optB86b-vdW on r2SCAN geometries predicts that vacancy-assisted zinc migration in RuTi (Pm-3m) (substitutional on the Ru site, paired with a Ru vacancy, chemical potentials limited by the elemental phases or spontaneous vacancy formation, competing compounds neglected) (remark: the same calculation in r2SCAN missed its lab check; an upper bound; diffusion in real samples may be far faster) has a Ru-rich activation energy for diffusion via equilibrium vacancies of 6.60 eV and a Ti-rich activation energy for diffusion via equilibrium vacancies of 5.07 eV.